Calculated properties

HfTiSi4 (F222) by r2SCAN => density of states within about 0.2 eV of the Fermi level 0.321 states/eV per atom